First-principles data

When triclinic Cs₂CrMoCl₆ (P1̄) is calculated with r²SCAN+U, the highest magnetic moment on any atom is 3.43 μ_B, the net magnetization is 0.00 T and the energy gain of the FM state over the most stable alternative spin configuration is -43 meV per magnetic atom.
We ran r²SCAN linear response on cubic molybdenum(III) fluoride (Pm3̄m) and found that its magnon bandwidth from linear-response theory is 101 meV, its paramagnetic Curie temperature θ_p from linear-response theory is -520 K and its magnon velocity v_m calculated by the linear-response method is 36.3 km s⁻¹.
When triclinic RbBiClF₆ (P1̄) is calculated with r2SCAN, the ΔE_f is -2.1 eV/atom.
When LiBeN (P21/c) is calculated with r2SCAN, the ΔE_f is -1.0 eV/atom.
We ran PBE on monoclinic V₃RuOs₂Be₂ (C2) and found that its calculated density is 10.91 g/cm^3, its formation energy with respect to competing phases is 14 meV/atom, its atomization energy per atom is 6.19 eV/atom and its DOS(E_F) is 0.46 per eV per atom.
We ran PBE on orthorhombic BaLu₂NiO₅ (Immm) and found that its calculated density is 8.61 g/cm^3, its formation energy with respect to competing phases is 107 meV/atom and its atomization energy per atom is 6.05 eV/atom.
When triclinic La₄Fe₃RuO₁₂ (P1̄) is calculated with r²SCAN+U, the ΔE_f is -2.8 eV/atom.
We ran r²SCAN+rVV10 on rhombohedral CeAgPO (R3̄m) and found that its ΔE_f is -1.8 eV/atom.
When monoclinic Li₂CrO₃ (C2/c) is calculated with r²SCAN+U, the ΔE_f is -2.2 eV/atom.
When monoclinic europium(II) thiosilicate (P2₁) is calculated with r²SCAN+rVV10, the calculated density is 4.71 g/cm^3, the formation energy with respect to competing phases is -39 meV/atom and the atomization energy per atom is 4.93 eV/atom. When Eu2SiS4 (monoclinic, P21/m) is measured, the density is 4.561 g/cm³ (single crystal, calculated from X-ray cell).
We ran r²SCAN+rVV10 on tetragonal ordered Hg₀.₅Zn₀.₅S (I4̄2d) and found that its average volume per atom is 22 Å³ per atom.
We ran r²SCAN+rVV10 on tetragonal ZnGa₂SiP₄ (I4̄2m) and found that its calculated density is 3.81 g/cm^3, its formation energy with respect to competing phases is 1 meV/atom and its atomization energy per atom is 3.80 eV/atom.
When monoclinic NaGdTiGeO₆ (Pc) is calculated with r²SCAN+U, the average volume per atom is 11 Å³ per atom.
When orthorhombic IrSeI (Pnma) is calculated with r²SCAN+rVV10, the average volume per atom is 25 Å³ per atom.
When Sc2TiO5 (Cc) is calculated with r²SCAN+rVV10, the magnetization M is 0.0 μB per atom.
We ran PBE on Ba2CuScS4 (Fddd) and found that its average volume per atom is 26 Å³ per atom.
When monoclinic Lu₂YPt₂ (P2₁/m) is calculated with r2SCAN, the average volume per atom is 24 Å³ per atom.
When K2TiO3 (Cmcm) is calculated with r²SCAN+rVV10, the ΔE_f is -2.7 eV/atom. Experiment gives it a formation enthalpy of -2.781 eV/atom.
We ran r²SCAN+rVV10 on ThMnPN (P4/nmm) and found that its magnetization M is 0.0 μB per atom.
We ran r²SCAN+rVV10 on RbRu3O6 (P-1) and found that its average volume per atom is 15 Å³ per atom.
We ran r²SCAN+rVV10 on tetragonal CdMn₂S₄ (I4₁/amd) and found that its magnetization M is 0.0 μB per atom.
When La3Ni2B14 (I4/mmm) is calculated with r2SCAN, the modulus of rigidity is 111.9 GPa and the Young's modulus is 277 GPa.
When orthorhombic Co₄O(PO₄)₂Cl (Pmn2₁) is calculated with r²SCAN+U, the ΔE_f is -1.8 eV/atom.
We ran r2SCAN on orthorhombic NaLi₂Cl₃ (Pnnm) and found that its calculated density is 1.78 g/cm^3 and its atomization energy per atom is 3.39 eV/atom.
When O3-sodium cobalt oxide (R3̄m) (spin-restricted) is calculated with r2SCAN, the ΔE_f is -1.6 eV/atom.
When hexagonal YCo₃Zn₂ (P6/mmm) (double counting: fixed, kelvin: 600) is calculated with PBEsol+DMFT at 600 K with a fixed double counting, the magnetic-ion character at the poorer band edge in DMFT, set to 0 if gapless or if a wide band determines the gap is 0.0 %.
When orthorhombic BiTh₃Se₄Cl (Amm2) is calculated with HSEsol, the formation energy with respect to competing phases is 43 meV/atom.
When D011 nickel trialuminide is calculated with PBE, the calculated density is 3.94 g/cm^3, the formation energy with respect to competing phases is -24 meV/atom, the atomization energy per atom is 4.17 eV/atom and the DOS(E_F) is 0.29 per eV per atom. Experiment gives it a density of 3.95 g/cm³ (ε).
When tetragonal SmSbTe (P4/nmm) is calculated with r2SCAN, the calculated density is 7.52 g/cm^3, the formation energy with respect to competing phases is -87 meV/atom and the DOS(E_F) is 0.20 per eV per atom.
When Li2CaZrF8 (I-4) is calculated with HSE06, the computed energy gap is 8.6 eV.
When trigonal RbSc(SO₄)₂ (P3̄) is calculated with r2SCAN, the computed energy gap is 5.2 eV.
When MoN2 (P-6m2) is calculated with r2SCAN, the average volume per atom is 9 Å³ per atom.